DFT results

Pt2Al3 (P-3m1) by r2SCAN → density of states within about 0.2 eV of the Fermi level 0.164 states/eV per atom, Drude plasma energy (mean over directions) 5.539 eV, Drude plasma energy (in the basal plane) 6.067 eV, Drude plasma energy (along c) 4.292 eV, resistivity times mean free path, ρλ (mean over directions) 17.30 10⁻¹⁶ Ω m², resistivity times mean free path, ρλ (in the basal plane) 14.40 10⁻¹⁶ Ω m²
TiPt2Ni (P4/mmm, #123) by WC → density of states within about 0.2 eV of the Fermi level 0.317 states/eV per atom, mean Fermi velocity 2.701 10⁵ m/s
HfTa2 (P6/mmm, #191) by HISS → density of states within about 0.2 eV of the Fermi level 0.511 states/eV per atom, mean Fermi velocity 5.605 10⁵ m/s
Heusler ScCu2In, (001) biaxial strain, ε = +1% by PBEsol → density of states within about 0.2 eV of the Fermi level 0.371 states/eV per atom, mean Fermi velocity 5.908 10⁵ m/s, energy relative to the unstrained cell 1.352 meV/atom, mean in-plane stress, positive in tension 1.307 GPa
LuGeTe (P4/nmm, #129), in the ScGeTe lattice by r2SCAN → density of states within about 0.2 eV of the Fermi level 0.415 states/eV per atom
ZrRu2Si2 (I4/mmm, #139), in the ZrNi2Si2 lattice by HSE06 → density of states within about 0.2 eV of the Fermi level 0.507 states/eV per atom
Co4GeSi (P4/mmm, #123) by LDA → density of states within about 0.2 eV of the Fermi level 1.575 states/eV per atom, spin polarisation near the Fermi level -26.29 %, largest spin moment on one atom 0.187 μB
Re3Ru5 (P-6m2) by MS2 → density of states within about 0.2 eV of the Fermi level 0.705 states/eV per atom
Y2Sc6C (Fm-3m, #225), in the Y2Sc6O lattice by WC → density of states within about 0.2 eV of the Fermi level 1.598 states/eV per atom
CsCl-type RhAl, +1% [110] uniaxial strain by HSE06 → density of states within about 0.2 eV of the Fermi level 0.175 states/eV per atom, mean Fermi velocity 7.936 10⁵ m/s, energy relative to the unstrained cell 1.179 meV/atom, uniaxial stress, positive in tension 2.980 GPa
Cr3Si-type Mo3Sn, -3% biaxial strain parallel to (001), zero out-of-plane strain by TM → density of states within about 0.2 eV of the Fermi level 0.560 states/eV per atom
Ta2CO (P3m1, #156), in the Ta2CN lattice by PBEsol → density of states within about 0.2 eV of the Fermi level 0.173 states/eV per atom, mean Fermi velocity 3.660 10⁵ m/s, Drude plasma energy (mean over directions) 2.355 eV, Drude plasma energy (in the basal plane) 2.594 eV, Drude plasma energy (along c) 1.782 eV, resistivity times mean free path, ρλ (mean over directions) 43.37 10⁻¹⁶ Ω m²
Y2CuAl3 (P3m1, #156) by r2SCAN → density of states within about 0.2 eV of the Fermi level 0.377 states/eV per atom, Drude plasma energy (mean over directions) 2.914 eV, Drude plasma energy (in the basal plane) 3.402 eV, resistivity times mean free path, ρλ (mean over directions) 27.42 10⁻¹⁶ Ω m², resistivity times mean free path, ρλ (in the basal plane) 21.00 10⁻¹⁶ Ω m², resistivity times mean free path, ρλ (along c) 70.60 10⁻¹⁶ Ω m²
MoFeIr2 (I-4m2, #119) by PBEsol → density of states within about 0.2 eV of the Fermi level 0.928 states/eV per atom, mean Fermi velocity 3.885 10⁵ m/s, shear modulus (Hill average) 187.3 GPa, Young's modulus (Hill average) 475.4 GPa, elastic constant C11 513.5 GPa, elastic constant C12 273.5 GPa
IrNiSi (P42/mmc) by GAM → density of states within about 0.2 eV of the Fermi level 0.425 states/eV per atom, shear modulus (Hill average) 89.30 GPa, Young's modulus (Hill average) 234.8 GPa, elastic constant C11 309.8 GPa, elastic constant C12 186.0 GPa, elastic constant C13 128.1 GPa
Al4AsSbBi2 (P2/m, #10), at 0.5 GPa by N12 → density of states within about 0.2 eV of the Fermi level 0.404 states/eV per atom
ScPt (Cmcm) by HSE06 → density of states within about 0.2 eV of the Fermi level 0.526 states/eV per atom, mean Fermi velocity 5.132 10⁵ m/s
B11 TiAu (P4/nmm, #129), +2.4% [001] uniaxial strain by r2SCAN+SOC → density of states within about 0.2 eV of the Fermi level 0.497 states/eV per atom, mean Fermi velocity 4.443 10⁵ m/s, energy relative to the unstrained cell 3.448 meV/atom, uniaxial stress, positive in tension 2.647 GPa
Zr2PdSb3 (P-4m2, #115), (001) biaxial strain, ε = +3% by r2SCAN → density of states within about 0.2 eV of the Fermi level 0.498 states/eV per atom, energy relative to the unstrained cell 21.38 meV/atom, mean in-plane stress, positive in tension 4.865 GPa
Ru7Rh (Cmm2, #35) by r2SCAN → density of states within about 0.2 eV of the Fermi level 0.809 states/eV per atom
LiAgTe (P-6m2, #187) by LDA → density of states within about 0.2 eV of the Fermi level 0.081 states/eV per atom, elastic constant C11 70.33 GPa, elastic constant C12 114.1 GPa, elastic constant C13 3.78 GPa, elastic constant C33 42.13 GPa, elastic constant C44 -8.13 GPa
NbAu2 (P6/mmm, #191), at 8 GPa by LDA → density of states within about 0.2 eV of the Fermi level 0.294 states/eV per atom, mean Fermi velocity 6.525 10⁵ m/s
TaTi3C2N2 (P-6m2) by LDA (VWN) → density of states within about 0.2 eV of the Fermi level 0.392 states/eV per atom
Hf2NiAl (Pmm2, #25) by SCAN+rVV10 → density of states within about 0.2 eV of the Fermi level 0.801 states/eV per atom, mean Fermi velocity 2.510 10⁵ m/s